DFT results

Ti3Ru4Al [I4/mmm] by HSE06 (remark: doubtful: it includes the strain energy of another functional's geometry) -> energy of formation -1.0 eV per atom
ScNi7 [P-6m2], neutral Ni vacancy (site 1 of 3), 24-atom cell, Sc-rich by r2SCAN (remark: doubtful: it includes the strain energy of another functional's geometry) -> defect formation energy 1.8 eV
BaPdSb2 [P21/m], neutral Ba vacancy, 32-atom cell by r2SCAN -> density of states within about 0.4 eV of the Fermi level 0.395 states/eV per atom
triclinic Ca3Sr2Ba2(001) surface [P-1, #2], d_slab = 17.4 Å by PET-OMAD-S (machine-learned potential) -> surface energy 0.3 J/m²